formula	space group	system	method	DOS near E<sub>F</sub> (about ±0.4 eV) [states/eV per atom]
trigonal Nb<sub>2</sub>Ta<sub>2</sub>AlGa	P-3m1	2 + 2 superlattice	PBEsol	0.724